Simulation summary

orthorhombic MgCd2Se3 [Imm2, no. 44], (100) facet | r2SCAN+rVV10 | E_surf: 0.53 J/m^2
orthorhombic NiRh2 [Immm, no. 71], (013) facet | r2SCAN | E_surf: 2.04 J/m^2